YScN2 [#123] was studied in MACE-MPA-0 (machine-learned potential), where its C44 equals 149.0 GPa, its νH equals 0.192, its isotropic aggregate VP equals 8.597 km s⁻¹, its transverse sound velocity vt of the polycrystalline aggregate equals 5.309 km s⁻¹ and its ΘD (elastic) equals 736.1 K.